Within one-shot HSE06 on r²SCAN+rVV10 orbitals and geometries, a free-standing (-101) slab of monoclinic (P21/c) ZrO2 with 8 cation layers (-1.5% in-plane biaxial strain, unpassivated) (remark: not checked against measurements; the k-mesh can miss a band edge) is found to have a bulk-referenced electron affinity (average of the two surfaces) of 2.29 eV. Within DFT-r2SCAN, polar o-HfO2 with 9.38% of the cations replaced by Sr and 4.69% of the O sites left vacant as compensation (fully relaxed (zero stress), one Hf29Sr3O61 SQS realization, single ferroelectric domain, Voigt axes 1 ∥ long lattice vector and 3 ∥ P counted from fluorite) (remark: not checked against measurements; the polar phase is strongly distorted) is found to have a piezoelectric stress constant e31 of 0.03 C m⁻², a piezoelectric stress constant e32 of -0.57 C m⁻², a piezoelectric stress constant e15 of 0.43 C m⁻² and a piezoelectric stress constant e24 of 0.76 C m⁻². A Mo atom (in Cl3MoO; bonded to O and 3 Cl, and to O of the surface) of the adsorbed product of the step O-H* + MoOCl4 → O-MoOCl3* + HCl on α-cristobalite SiO2(101) surface with 4.9 single silanol groups per nm² (θ = 0.61 nm⁻²) was studied in HSE06 ΔSCF on r²SCAN+rVV10 geometries (remark: its lab check passed, but had no case like this; its calibration, in a metal, may not carry over; the product may have lower forms; less sure, as electrons probably drifted into a level that the hole pulls down; functionals disagree widely; less sure for a transition metal in a compound), where its Mo 3d5/2 core ionization energy (relative to the vacuum level of the surface with no adsorbate, calibrated using one experimental peak) equals 240.36 eV. the gas-phase DEA channel TaO(OH)2 + e⁻ → TaO(OH) + OH⁻ was studied in ωB97M-V//ωB97X-D3(BJ) (remark: not checked against measurements; spin-contaminated), where its thermodynamic threshold energy at 0 K equals 3.81 eV. the first intermediate in the aqueous cleavage of the Si-N bond of Si(NHSiH3)F2-NHSiH3 (a cluster model of silicon nitride) by water (helped by H3PO4) (3 further explicit waters, etchant at 1 mol/L, associative path; at this point: adduct) was studied in ωB97M-V/SMD//B3LYP-D4, where its Wiberg bond order (WBO) of the silicon–nitrogen bond to the leaving group equals 0.74, its IAO net charge q(Si) of the central atom equals 1.86 e, its IAO charge on the leaving N equals -1.17 e and its WBI(Si–O, new bond) equals 0.45. gaseous Ru(allyl)2 was studied in ωB97M-V//PBE0-D3(BJ) (remark: a ground state's spin is unsure), where its energy of the triplet relative to the singlet equals 8.8 kJ/mol. Within DFT-HSE06, the O adatom on freestanding 1L-WSe2 (2H, biaxial strain ε = +4%) (remark: the same atoms are lower as another defect; such sites, shapes and spins missed their lab check) is found to have a total magnetic moment (spin only) in charge state +1 of 1 μ_B, a nearest-neighbour O–Se distance in charge state +1 of 1.75 Å, a vertical height of O above the outermost atomic layer of the monolayer, charge state +1 of 0.12 Å, a Bader net charge on oxygen in charge state +1 of -1.11 e, a total magnetic moment (spin only) in charge state 0 of 0.0 μ_B and a nearest-neighbour O–Se distance in charge state 0 of 1.64 Å. the aqueous conversion of [Hf(C5H7O2)(OH)3(H2O)] (distorted octahedral, singlet, ligand bound by 2 carbonyl O) to [Hf(C5H7O2)(OH)3] (trigonal bipyramidal, singlet, ligand bound by 2 carbonyl O) (balanced by liquid water; ligand, in any protonation state: acetylacetonate) was studied in LC-ωPBE-D3(BJ)/SMD//B3LYP-D4 with no outer waters (remark: not checked against measurements), where its change in standard Gibbs free energy at 25 °C equals 18.8 kJ/mol. Within RPBE//rev-vdW-DF2, the reaction Mo(cyclo[C(CH2CH2)CHCHCHCH])(EtCp)* → Mo(EtCp)* + cyclo[C(CH2CH2)CHCHCHCH]* on Mo(110) is found to have a transition-state energy relative to the adsorbed reactant of 0.02 eV. Within ωB97M-V//ωB97X-D3(BJ), gaseous TaBr2 (name: tantalum dibromide) (remark: a ground state's spin is unsure) is found to have a Ta 5d contribution to the orbital from which the electron is removed in vertical ionisation of 97 % and an rms radius of the hole orbital for vertical ionization of 1.3 Å. Within DLPNO-CCSD(T)/CBS//B3LYP-D4 plus ωB97M-V/SMD solvation, H3PO4-assisted hydrolysis of the Si–N bond in the silicon nitride cluster model SiF3-NHSiH3 in aqueous solution (extra explicit waters: 3, etchant: 1 M, mechanism: associative) (remark: this method missed its lab check; ωB97M-V's Si-N barriers are far below those from measured etch rates) is found to have an effective activation Gibbs energy at 25 °C (maximum rise above the lowest preceding minimum, reactants included) of 56.3 kJ/mol and a log10 of the per-bond transition state theory rate in s⁻¹ at 25 °C in 1 M etchant of 2.9. The band of the antisymmetric Ge-H stretch of GeH3 bonded to Ge (2 modes per cell) at the reacting site before the step GeH3* → GeH* + H2(g) (at the two atoms of one dimer (Ge-GeH3 and Ge-H)) on Ge (001) (2×1 phase, H-capped elsewhere) (simulation cell of 2.6 nm²) was studied in DFT-PBEsol (remark: not checked against measurements), where its I_IR per cell (E ⊥ surface) equals 7.0 km/mol. Within rev-vdW-DF2 on r²SCAN+rVV10 geometries, the reaction P-O + HF → P-F + H-O of one molecule with one P-O bond in borophosphosilicate glass with three B and two P to 14 Si (modelled as Si28B6P4O75) (at one 1.56 Å bond picked for a low transition state, with the attacked P bonded to 4 O, and the leaving O to 1 P and 1 Si at an angle of 147° to the bond) (remark: barely checked against measurements; the glass is a bond-switching model; other bonds change too; probably about 0.2 eV too low, to judge by coupled cluster on molecules; the highest of 3 saddles; the H passes by way of another atom; a higher saddle may lie on the way) is found to have an E_TS (vs. free gas + empty glass) of 0.45 eV and a barrier height from the molecule's lowest-energy configuration adjacent to the bond of 0.67 eV. Within r²SCAN on r²SCAN+rVV10 geometries, a free-standing (-201) film of 6 cation layers cut from θ (C2/m) Al2O3 (indexed on a 11.8 × 2.9 × 5.6 Å cell, bare) (remark: not checked against measurements) is found to have a surface energy γ (mean of both faces) of 1.42 J/m^2, an energy relative to the bulk α (corundum, R-3c) phase of 358.3 meV per cation, an energy of the crystal that it was cut from relative to the bulk α (corundum, R-3c) phase of 54.6 meV per cation and an absolute value of the vacuum-level discontinuity across the film of 0.00 eV. Within ωB97X-D3(BJ), gaseous TaCl4(OtBu)⁺ (doublet, cation of: (tert-butoxo)tetrachlorotantalum) is found to have a zero-point vibrational energy (ZPVE) of 3.584 eV. the gas-phase reaction Li(OiPr) → Li + OiPr was studied in ωB97M-V//PBE0-D3(BJ) (remark: not checked against measurements), where its bond dissociation energy at 298 K (as an enthalpy) equals 382.1 kJ/mol, its reaction Gibbs free energy at 298 K and 1 bar equals 347 kJ/mol, its reaction Gibbs free energy at 500 K and 1 bar equals 322 kJ/mol and its reaction Gibbs free energy at 700 K and 1 bar equals 298 kJ/mol. Within RPBE//rev-vdW-DF2, Co2Al5 (P6_3/mmc) (remark: not checked against measurements) is found to have a Gibbs energy of formation, harmonic approximation, 200 °C of -0.408 eV per atom, a Gibbs energy of formation, harmonic approximation, 300 °C of -0.403 eV per atom and a Gibbs energy of formation, harmonic approximation, 400 °C of -0.398 eV per atom. the gas-phase DEA channel V(CF3)Cl3 + e⁻ → VCl3 + CF3⁻ was studied in B2GP-PLYP-D3(BJ)//ωB97X-D3(BJ) (remark: not checked against measurements), where its thermodynamic threshold energy at 0 K equals 0.10 eV. Within LAK + Landauer transport, the FeB-type TiSi(010) / 4 atomic planes of hcp Ru(0001) / FeB-type TiSi(010) junction (stack listed bottom to top, 3:15:3 surface unit cells, maximum strain 2.1%, twist between close-packed rows of successive crystals 8° then 8°) (remark: the same calculation in r2SCAN missed its lab check on sharp joins of pure metals; an idealized interface; a lower structure may exist) is found to have a RA product of 7.53 fΩ m², an average electron reflection coefficient of 65.0 % and a Landauer conductance per unit cross-sectional area of 0.08637 ×10¹⁵ S/m². gaseous MoCl3(NH2)⁻ (quartet, anion of: amidotrichloromolybdenum) was studied in ωB97X-D3(BJ), where its stockholder (Hirshfeld) charge on Mo equals 0.43 e, its lowest Hirshfeld partial charge on any Cl atom equals -0.43 e, its maximum Hirshfeld partial charge among the Cl atoms equals -0.38 e, its Hirshfeld charge of the amido ligand equals -0.20 e, its net Hirshfeld spin population at the Mo site equals 2.57 and its lowest Hirshfeld spin population among the chlorine atoms equals 0.10. A Zn atom (bonded to 4 O; 2.68 Å from the defect) at interstitial H (charge +1; as a hydroxyl; nearest metals Zn at 2.5 Å, Zn at 2.5 Å, In at 2.7 Å, Zn at 2.7 Å and In at 3.0 Å) in amorphous In-Ga-Zn-O (In:Ga:Zn = 2:1:3) was studied in HSE06 on r²SCAN geometries (remark: such values missed their lab check; a learned potential made the glass), where its ⁶⁷Zn quadrupole coupling C_Q (eQV_zz/h) equals -13.8 MHz. Within transition-state theory on r²SCAN+rVV10, pentanenitrile adsorbed on clean (0001) facet of Ru (supercell area of 1.01 nm²) is found to have an Arrhenius E_a for molecular desorption at 250 °C of 2.47 eV, a log10 A (s⁻¹), molecular desorption, 250 °C of 18.8, a log10[k_des,mol (s⁻¹)] at 150 °C of -10.7, a log10[k_des,mol (s⁻¹)] at 250 °C of -5.0, a log10[k_des,mol (s⁻¹)] at 350 °C of -1.2 and a log10[k_des,mol (s⁻¹)] at 450 °C of 1.5. Within PBE0-D3(BJ)/SMD//B3LYP-D4, the combined attack of HF and H3O⁺ in water that cleaves the Sn–N bond of the oxidized tin nitride surface model Sn(OH)3-NHSn(OH)3 (3 additional explicit water molecules, 1 M preassociated etchant, incoming ligand binds to the metal first) (remark: this method missed its lab check; the change with temperature is unreliable; the metal has fewer neighbors than in many solids, so may react far more easily than its film; the metal may hold too few waters; ωB97M-V's barriers on metals are below measured ones; forms with a further bridge, which can be much lower, were left out) is found to have a log10(k_Eyring/s⁻¹) per bond at 80 °C with 1 mol/L pre-associated etchant of 2.1. Within RPBE//rev-vdW-DF2, bond cleavage in CHNH2* to yield NH2* and CH* on the Si-terminated TiSi(210) slab (bulk cell with b < c < a) is found to have a transition-state energy relative to the adsorbed reactant of 1.05 eV.